Crystal; Space group; Case; Method; Result
BaCaTi2O6; Amm2; +2% biaxial strain in the (001) plane, other dimensions held; PBE; "average nearest-neighbor distance 2.028 Å; shortest Ba–X distance (X in the first shell) 2.761 Å; largest Ba–ligand distance in the first coordination shell 2.995 Å"
HfZrS3Se; P3m1; +2% uniaxial strain along [0001], other dimensions held; PBE+D3(BJ); "average nearest-neighbor distance 2.569 Å; shortest S–X distance (X in the first shell) 2.544 Å; largest S–ligand distance in the first coordination shell 2.548 Å"
ordered PtS₀.₅Se₁.₅; -; 2D slab, both in-plane lattice constants changed by +4.8%; PBE; "average nearest-neighbor distance 2.513 Å; thickness between the outermost atoms 2.502 Å; shortest Pt–X distance (X in the first shell) 2.459 Å; largest Pt–ligand distance in the first coordination shell 2.590 Å"
ScNi2; Fd-3m; +5.4% shear strain between [110] and [001]; PBEsol; "average nearest-neighbor distance 2.503 Å; shortest Sc–X distance (X in the first shell) 2.759 Å; largest Sc–ligand distance in the first coordination shell 2.985 Å"
Sr₂BiNbO₆ (strontium bismuth niobium oxide); P4/mmm; in the unit cell of Ba₂BiNbO₆; PBE; "average nearest-neighbor distance 2.270 Å; avg. NN distance at the Sr site (12 neighbors) 3.066 Å"
VHf₃SSe₇; -; 2D slab, in the unit cell of Hf₃ZrSSe₇; PBEsol; "average nearest-neighbor distance 2.580 Å; thickness between the outermost atoms 3.158 Å; avg. NN distance at the V site (6 neighbors) 2.526 Å"
KLaSn₂O₆ (potassium lanthanum tin oxide); P4/mmm; biaxially strained by +2.4% in the (001) plane, cell otherwise fixed; r2SCAN; "average nearest-neighbor distance 2.218 Å; shortest Sn–X distance (X in the first shell) 2.021 Å; largest Sn–ligand distance in the first coordination shell 2.096 Å"
columbium; -; biaxially strained by +2% in the (001) plane, cell otherwise fixed; PBEsol; "average nearest-neighbor distance 2.870 Å; shortest Nb–X distance (X in the first shell) 2.870 Å; largest Nb–ligand distance in the first coordination shell 2.870 Å"